Computed values

According to r²SCAN, KPdHfF7 (Pnna) has a number of electrons in occupied 3p states per K atom of 6.0, a mean energy of the filled potassium 3p states measured from the valence band edge of -10.97 eV, a number of electrons in occupied 4d states per Pd atom of 8.3, a mean energy of the filled palladium 4d states measured from the valence band edge of -1.45 eV, a number of electrons in occupied 5d states per Hf atom of 1.4 and a mean energy of the filled hafnium 5d states measured from the valence band edge of -4.61 eV.
According to r2SCAN+rVV10, BaYAgS3 (P21/m) has an n-type DOS effective mass of 0.62 m_0, a NC (300 K) of 1.2e+19 cm^-3, an energy offset of the second conduction band from the first of 0.42 eV, a mh of 1.2 m_0, a valence band DOS mass of 1.9 m_0 and an effective density of states in the valence band at 300 K of 6.8e+19 cm^-3.